According to harmonic transition-state theory on rev-vdW-DF2, the reaction Rh(MeCp)(chd)* → Rh(cyclo[CH2CHCHCHCHCH])(MeCp)* + H* on Rh(111) precovered with 7.6 CO per nm² (1.57 nm² cell, chd: 1,3-cyclohexadiene) (remark: this method missed its lab check on clean surfaces' barriers; the barrier may be too high, as the path starts above the reactants' lowest state; any barrier to entering the layer is left out; may be too fast, as any rise to the separated fragments isn't counted) has a log10 of the reactive sticking probability at 300 °C, assuming no blocking by the layer of 0.0.
At the harmonic transition-state theory on rev-vdW-DF2 level, the reaction Ru(tmm)(CO)3* → Ru(CH2C(CH)CH2)(CO)3* + H* on Ru(10-15) precovered with 8.9 O per nm² (1.69 nm² cell, tmm: trimethylenemethane) (remark: this method missed its lab check on clean surfaces' barriers; the layer has a lower arrangement that the search missed; the layer rearranges into a higher form than its reference, and a lower one may exist; the search may have missed a lower arrangement of the layer; the barrier may be too low, as DFT didn't follow the whole path; may be too fast, as any rise to the separated fragments isn't counted) shows a log10 of the reactive sticking probability at 300 °C, assuming no blocking by the layer of 0.0.
According to harmonic transition-state theory on optB88-vdW//rev-vdW-DF2, the reaction AlH(CH3)2* → AlH(CH3)* + CH3* on Al/Ir-terminated IrAl(110) precovered with 9.8 F per nm² (1.02 nm² surface supercell) (remark: the same calculation in rev-vdW-DF2 missed its lab check on clean surfaces' barriers; the layer has a lower arrangement that the search missed; the saddle has no imaginary mode on a rigid slab; the surface itself rearranges; the layer rearranges into a higher form than its reference, and a lower one may exist; the search may have missed a lower arrangement of the layer; may include a further rebuilding of the surface) has a log10 of the reactive sticking probability at 300 °C, assuming no blocking by the layer of 0.0.
According to harmonic transition-state theory on optB88-vdW//rev-vdW-DF2, the elementary step O2* → 2O* on Ir(211) in the presence of 1.8 CH2CHCH2* per nm² (1.09 nm² surface supercell) (remark: the same calculation in rev-vdW-DF2 missed its lab check on clean surfaces' barriers; any barrier to entering the layer is left out; no saddle was found on the path) has a log10 of the reactive sticking probability at 300 °C, assuming no blocking by the layer of 0.0.